* hexagonal GaAu2 in P63/mmc: DFT (PBEsol) density 15.21 g/cm³, mean distance to the nearest neighbour 2.692 Å, lattice constant a 4.564 Å, lattice constant c 5.613 Å, mean distance from the Au site to its first shell of neighbours 2.915 Å